AMSET (on r²SCAN's bands) predicts that grossite CaAl4O7 has a μn (photodiode) of 41.3 cm²/(V s) and a μp in the photodiode of 3.0 cm²/(V s).

PET-MAD scaled to r²SCAN, in a cluster expansion on structures that the potential relaxed and DFT didn't predicts that Cu3Au-type PaIr3 (remark: or higher) has a DFT-scaled disordering temperature from a machine-learning potential's cluster expansion of 4000 K and a complete disordering temperature (MLIP-based cluster expansion, scaled to DFT) of 4000 K.

HSE06 hybrid DFT predicts that Gd2Ge2O7 (space group P1, no. 1) has a calculated band gap of 5.21 eV.

r²SCAN+rVV10 gives YCuTe2 (space group P3m1, no. 156) a mass density of 6.10 g/cm3 and a cohesive energy (E_coh) of 4.42 eV atom⁻¹.